First-principles data

4H-SiC, diffusion of interstitial Fe, path: the lowest for long-range travel within one plane, charge 0 by DFT-PBEsol (remark: not checked against measurements) → migration barrier E_m 2.17 eV
Mo2N [I41/amd], Ta diffusion by exchange with a vacancy, Mo-site substitutional–vacancy pair, vacancy also on the Mo site by RPBE on r2SCAN geometries (remark: not checked against measurements; the host's order may not be its lowest; the perfect host can distort, which makes this less sure; the ideal crystal is unstable in this method; a lower path may be missing; activation energies built on it missed their lab check) → diffusion barrier along [100] 2.52 eV, highest saddle-point energy for solute jumps, relative to the most stable solute–vacancy pair 2.02 eV
monoclinic HfO2 [P21/c], V migration by the interstitial mechanism, path: the lowest for long-range travel along one line, charge +2 by DFT-PBEsol (remark: not checked against measurements) → migration barrier E_m 2.37 eV
TiN [Fm-3m], Mn diffusion by exchange with a vacancy, N-site substitutional–vacancy pair, vacancy also on the N site by RPBE on r2SCAN geometries (remark: not checked against measurements; activation energies built on it missed their lab check) → 3D migration barrier 2.22 eV, highest saddle-point energy for solute jumps, relative to the most stable solute–vacancy pair 0.37 eV
Mo vacancy on Al/Mo-terminated A15 Mo3Al(211), bulk-truncated surface, most stable termination by DFT-PBEsol (remark: the same calculation in r2SCAN missed its lab check on pure metals' adatoms; this ideal face wouldn't be stable in equilibrium) → E_m⊥, migration barrier perpendicular to the [01-1] direction 1.98 eV, activation energy Q for diffusion transverse to [01-1], formation plus migration, at exact stoichiometry and 300 °C 2.29 eV
zinc blende SiGe, diffusion of interstitial N, an ordered alloy, path: the lowest for long-range travel, charge -1 by DFT-PBEsol (remark: not checked against measurements) → migration barrier E_m 1.01 eV, volume of migration, defined as +∂E_m/∂p -0.8 Å3, dE_m/dε for in-plane biaxial strain, (001) plane (ε > 0 in tension, min. over orientations) -95 meV/%, rate of change of the diffusion barrier with equibiaxial tensile strain in the (001) plane, highest value over orientations 205 meV/%, smallest signed change in migration barrier per unit tensile strain over all orientations, uniaxial stress along [110] -45 meV/%, max. dE_m/dε over orientations (uniaxial stress ∥ [110], tensile ε > 0) 168 meV/%
diffusion of the interstitial H along the Σ3 (111)[1-10] symmetric tilt grain boundary in CsCl-type NiAl by DFT-r2SCAN (remark: not checked against measurements) → migration energy barrier in the [1-10] direction 0.84 eV, migration energy barrier in the [11-2] direction 0.84 eV, lowest-direction migration energy relative to bulk 0.29 eV, migration barrier in the easiest direction minus the bulk's, plus the segregation energy -0.38 eV
monoclinic Ga2O3, diffusion of interstitial Pt, path: the lowest for long-range travel along one line, charge 0 by DFT-r2SCAN (remark: not checked against measurements) → migration barrier E_m 0.86 eV, volume of migration, defined as +∂E_m/∂p 2.4 Å3, dE_m/dε for in-plane biaxial strain, (001) plane (ε > 0 in tension) -38 meV/%, dE_m/dε (uniaxial stress ∥ [100], tensile ε > 0) -12 meV/%
θ-TaN [P-6m2], Ta-vacancy-assisted migration of Ta-site In, path: the lowest for long-range travel within one plane by RPBE (remark: not checked against measurements) → migration barrier E_m 3.74 eV
V2N [P-31m], W migration by the vacancy mechanism, on V's site, paired with a vacancy of V by PBEsol on r2SCAN geometries (remark: not checked against measurements; a lower path may be missing; activation energies built on it missed their lab check) → 3D migration barrier 3.43 eV, highest saddle-point energy for solute jumps, relative to the most stable solute–vacancy pair 3.10 eV
Cu [Fm-3m], Vac_Cu migration, diffusion of a constituent element by RPBE on r2SCAN geometries (remark: not checked against measurements) → 3D migration barrier 0.67 eV
diffusion of the Al vacancy along the coincidence interface of Al3Sc(111) with Si-terminated 3C-SiC(111), coincidence-site match of 4:13 surface cells, θ = 13.9°, SiC strain 4.1%, 4.1% by DFT-PBEsol (remark: the same calculation in r2SCAN missed its lab check; an idealized interface) → migration energy barrier in the [10-1] direction 1.19 eV, migration energy barrier in the [-12-1] direction 1.19 eV, lowest-direction migration energy relative to bulk 0.21 eV, migration barrier in the easiest direction minus the bulk's, plus the segregation energy -0.41 eV